Simulation summary

the aqueous conversion of [Fe(C3H4N2)(H2O)5]²⁺ (octahedral, quintet, ligand bound by 1 ring N, protonated at ring N) to [Fe(C3H4N2)(H2O)6]²⁺ (pentagonal bipyramidal, quintet, ligand bound by 1 ring N, protonated at ring N) (balanced by liquid water; ligand, in any protonation state: imidazole) was studied in ωB97M-V/SMD//B3LYP-D4 with no outer waters (remark: not checked against measurements), where its standard free energy change ΔG° at 25 °C equals 31.1 kJ/mol.